DFT results

[mBEEF] ZrPdSb (Pnma, No. 62), (001) facet, 11.9 Å slab (remark: doubtful: it includes the strain energy of another functional's geometry): specific surface energy = 1.50 J/m2